Q: What does r²SCAN+U give for Bi2Cr3O8 (space group P63mc)?
A: The Bi 6s PDOS at EF (states/eV/Bi atom) is 0.013, the Bi 6p PDOS at EF (states/eV/Bi atom) is 0.014, the Cr 3d PDOS at EF (states/eV/Cr atom) is 0.47 and the O 2p PDOS at EF (states/eV/O atom) is 0.14.

Q: What does r2SCAN give for CPd2V2 (space group R-3m)?
A: The ΔHf is -0.4 eV atom⁻¹.

Q: What does r²SCAN+rVV10 give for GeSe5SnSr2 (space group Cmc21)?
A: The mean Bader effective charge QB of Sr is 1.52 e, the mean Bader effective charge QB of Sn is 0.98 e, the mean Bader effective charge QB of Ge is 0.88 e and the mean Bader effective charge QB of Se is -0.98 e.

Task: estimate the r2SCAN result for CuF6Sn (space group P-1).
Answer: mean Bader effective charge QB of Cu 1.49 e, mean Bader effective charge QB of Sn 2.86 e and mean Bader effective charge QB of F -0.72 e

Task: estimate the r2SCAN result for BaO6PtSr2 (space group P21/c).
Answer: DOS at the Fermi level (SOC included) 0.23 per eV per atom

Task: estimate the r2SCAN result for EuO7Si2Th (space group C2).
Answer: V/N 14 Å³/atom

Q: What does HSE06 give for HfNb3O6 (space group R-3)?
A: The calculated band gap is 2.0 eV.

Q: What does HSE06 give for BiCrSnO6 (space group P42nm)?
A: The calculated band gap is 1.9 eV.